First-principles data

compound & symmetry & system & method & remark & result \\
\hline
silicon vacancy near the interface of SiO2 with the (001) surface of relaxed Si0.5Ge0.5 & - & 3.3 Å into the Si0.5Ge0.5 from interface 2, at a site bonded to 2 Ge + 2 Si, Fermi level at the VBM of Si0.5Ge0.5, against Si & HSE06 hybrid DFT & one site in one model; not checked against measurements & formation energy (charge +1) 3.55 eV \\
Co(CH3CH(CH3)NC(CH2)NCH(CH3)CH3)* on Co/Si-terminated CoSi2(110) & - & - & rev-vdW-DF2 & - & shortest bond from adsorbate Co to surface Si 2.23 Å; shortest bond from adsorbate Co to surface Co 2.54 Å; shortest bond from adsorbate N to surface Si 1.78 Å; shortest bond from adsorbate N to surface Co 2.16 Å; longest Co-C bond length within the adsorbate 2.09 Å; longest C-C bond length within the adsorbate 1.53 Å \\
amorphous In-Ga-Zn oxide (In:Ga:Zn = 4:1:1) & - & O atom (bonded to 3 In and 1 Ga; 3.56 Å from the defect) at interstitial H (charge +1; as a hydroxyl; nearest metals In at 2.5 Å, In at 2.5 Å, In at 2.8 Å, In at 3.0 Å and In at 3.3 Å) & r2SCAN meta-GGA & not checked against measurements; a learned potential made the glass; without the cell's charged background, about 0.2 eV higher per unit of positive charge; with the core hole its sign may differ & initial-state O 1s binding-energy shift (relative to its element's mean in the defect-free film) -0.13 eV; initial-state O 1s binding-energy shift (relative to the same atom without the defect) 0.21 eV \\
cubic Mo & Im-3m & (100) cleavage through a layer of substitutional Ta on Mo sites, 2.52 Ta per nm² or 1 per 4 primitive cells of the plane, neutral cell, cut between atomic planes 1.58 Å apart & r2SCAN meta-GGA & may be of another magnetic state; r2SCAN probably overstates the clean faces' magnetism & traction (at a rigid opening of 2.2 Å) 12.5 GPa \\